DFT results

We ran HSE12 on a two-dimensional crystal of Ti2Pt3Se10 in #12 (1 layer) and found that its IP is 5.66 eV.
When the (100) surface of RaI4 in P-1 (17.4 Å film) is calculated with GGA-PBEsol, the IP is 5.62 eV.
We ran GGA-PBEsol on SnPtO4(110) surface in #109 (9.3 Å film) and found that its IP is 6.59 eV.
We ran vdW-DF2 on the (100) surface of In4GaP5 in I-4m2 (4.1 Å film) and found that its IP is 5.60 eV.